Calculated properties

With DFT-r2SCAN, we obtain for the titanium iridium silicide TiIrSi [Pnma, No. 62] a bulk modulus B of 226 GPa.